Computed values

When a Ga atom (in C4H10Ga; bonded to 2 C, and to F of the surface) of reacted GaEt3 (split into C4H10FGa (with F from the slab, with no bond to the surface) and C2H5 (on Si)) on Si(100)-(2×1) with two F atoms per dimer, one at each end (adsorbed at a surface density of 0.85 × 10¹⁴ per cm²) is calculated with r2SCAN ΔSCF on r2SCAN+rVV10 geometries (remark: not checked against measurements; other products may be lower), the core-level Ga 2p3/2 binding-energy shift (relative to Ga bonded to 3 C in gaseous GaEt3) is 0.82 eV, the initial-state part of the Ga 2p3/2 shift (relative to Ga bonded to 3 C in gaseous GaEt3) is 1.76 eV and the final-state (screening) part of the Ga 2p3/2 shift (relative to Ga bonded to 3 C in gaseous GaEt3) is -0.94 eV. We ran r2SCAN ΔSCF on r2SCAN+rVV10 geometries on a surface Ga atom (bonded to 4 O, and to O of the adsorbate; 2.6 Å below the adsorbate-free surface's top heavy atom) beside intact adsorbed EtOH on a-InGaZnO4 with OH coverage of 6.9 nm⁻² (adsorbed at a surface density of 0.86 × 10¹⁴ per cm²) (remark: its lab check passed, but had no case like this; one small patch, and a learned potential made the glass; the surface is metastable, as it has a lower form) and found that its Ga 2p3/2 binding energy shift relative to the substrate peak is 0.49 eV, its initial-state component of the Ga 2p3/2 binding energy shift with respect to the substrate line is 0.15 eV and its final-state relaxation term in BE(Ga 2p3/2) − BE(substrate Ga 2p3/2) is 0.34 eV. When a Ga atom (bonded to 3 C, and to N of the surface) of intact adsorbed GaEt3 on bare (100) face of TiN (adsorbed at a surface density of 0.86 × 10¹⁴ per cm²) is calculated with PBEsol ΔSCF on r2SCAN+rVV10 geometries (remark: not checked against measurements; the hole is probably overscreened in this small cell), the core-level Ga 2p3/2 binding-energy shift (relative to Ga bonded to 3 C in gaseous GaEt3, after adding the adsorbate-free surface's work function) is -2.67 eV. We ran HSE06 ΔSCF on r2SCAN+rVV10 geometries on a Ga atom (bonded to 3 I) of gaseous gallium triiodide (GaI3) (molecule in isolation) (remark: its lab check passed, but lacked some of these elements) and found that its Ga 2p3/2 binding energy shift relative to Ga bonded to 3 C in gas-phase trimethylgallium is 2.12 eV. We ran HSE06 ΔSCF on r2SCAN+rVV10 geometries on a Ga atom (bonded to C, and to O of the surface) of intact adsorbed GaMe on α-Al2O3 (0001) (hydroxylated, bridging OH: 15.3 nm⁻²) (adsorbed at a surface density of 0.73 × 10¹⁴ per cm²) (remark: not checked against measurements) and found that its core-level Ga 2p3/2 binding-energy shift (relative to Ga bonded to C in gaseous GaMe) is -2.74 eV. We ran r2SCAN ΔSCF on r2SCAN+rVV10 geometries on a Ga atom (in C2H5Ga; bonded to C, and to 3 Rh of the surface) of reacted GaEt3 (split into C2H5Ga (on Rh) and 2 × C2H5 (on Rh)) on bare Rh(111) (coverage 1.01 per nm²) (remark: not checked against measurements; other products may be lower) and found that its core-level Ga 2p3/2 binding-energy shift (relative to Ga bonded to 3 C in gaseous GaEt3, after adding the adsorbate-free surface's work function) is -1.56 eV, its initial-state part of the Ga 2p3/2 shift (relative to Ga bonded to 3 C in gaseous GaEt3, after adding the adsorbate-free surface's work function) is 1.47 eV and its final-state (screening) part of the Ga 2p3/2 shift (relative to Ga bonded to 3 C in gaseous GaEt3, after adding the adsorbate-free surface's work function) is -3.03 eV. We ran r2SCAN ΔSCF on r2SCAN+rVV10 geometries on a surface Ga atom (bonded to 3 N; 0.5 Å below the surface's top heavy atom; one of 3 alike) of GaN(0001), with H on three in four of the top Ga atoms (remark: its lab check passed, but had no case like this; the slab has an unscreened polarization field; the slab's own field lowers the top's lines by roughly 0.2 eV against the substrate's) and found that its Ga 2p3/2 binding energy shift relative to the substrate peak is 0.66 eV and its initial-state component of the Ga 2p3/2 binding energy shift with respect to the substrate line is 0.61 eV. When a Ga atom (bonded to 3 C, and to 3 Ru of the surface) of intact adsorbed GaMe3 on adsorbate-free Ru(0001) (adsorbed at a surface density of 0.99 × 10¹⁴ per cm²) is calculated with RPBE ΔSCF on r2SCAN+rVV10 geometries (remark: not checked against measurements; at best metastable, as a reacted form is lower), the core-level Ga 2p3/2 binding-energy shift (relative to Ga bonded to 3 C in gaseous GaMe3, after adding the adsorbate-free surface's work function) is -1.99 eV. When a surface Ga atom (bonded to 2 As, and to 2 O of the adsorbate; 0.6 Å below the adsorbate-free surface's top heavy atom) beside reacted O3 (split into O2 (on As and Ga) and O (on Ga)) on bare GaAs(110) (coverage 0.74 per nm²) is calculated with r2SCAN ΔSCF on r2SCAN+rVV10 geometries (remark: its lab check passed, but had no case like this; other products may be lower), the Ga 2p3/2 binding energy shift relative to the substrate peak is 0.56 eV, the initial-state component of the Ga 2p3/2 binding energy shift with respect to the substrate line is -0.04 eV and the final-state relaxation term in BE(Ga 2p3/2) − BE(substrate Ga 2p3/2) is 0.60 eV. We ran r2SCAN ΔSCF on r2SCAN+rVV10 geometries on a Ga atom (in C2H6Ga; bonded to 2 C, and to O of the surface) of reacted GaMe3 (split into C2H6Ga (on O) and CH3 (on Si)) on dried amorphous SiO2 substrate with exposed, strained silicon sites and 1.4 × 10¹⁴ free OH groups per cm² (adsorbed at a surface density of 0.69 × 10¹⁴ per cm²) (remark: not checked against measurements; one small patch, and a learned potential made the glass; the surface is metastable, as it has a lower form; other products may be lower) and found that its Ga 2p3/2 binding energy shift relative to Ga bonded to 3 C in gas-phase trimethylgallium is 0.51 eV, its initial-state part of the Ga 2p3/2 shift (relative to Ga bonded to 3 C in gaseous GaMe3) is 1.07 eV and its final-state (screening) part of the Ga 2p3/2 shift (relative to Ga bonded to 3 C in gaseous GaMe3) is -0.56 eV. We ran r2SCAN ΔSCF on r2SCAN+rVV10 geometries on a surface Ga atom (bonded to 5 O, and to N of the adsorbate; 1.7 Å below the adsorbate-free surface's top heavy atom) beside the adsorbed product of the step O-H* + Hf(NMe2)4 → O-Hf(NMe2)3* + HNMe2 on (010)-oriented β-Ga2O3 with a hydroxylated surface (terminal OH: 5.8 × 10¹⁴ cm⁻², bridging OH: 5.8 × 10¹⁴ cm⁻²) (adsorbed at a surface density of 0.73 × 10¹⁴ per cm²) (remark: its lab check passed, but had no case like this; the product may have lower forms) and found that its Ga 2p3/2 binding energy shift relative to the substrate peak is -0.42 eV, its initial-state component of the Ga 2p3/2 binding energy shift with respect to the substrate line is -0.29 eV and its final-state relaxation term in BE(Ga 2p3/2) − BE(substrate Ga 2p3/2) is -0.13 eV. When a Ga atom (bonded to 3 C) of gaseous triisopropylgallium (Ga(iPr)3) (molecule in isolation) is calculated with RPBE ΔSCF on r2SCAN+rVV10 geometries (remark: its lab check passed, but lacked some of these elements), the Ga 2p3/2 binding energy shift relative to Ga bonded to 3 C in gas-phase trimethylgallium is -0.62 eV.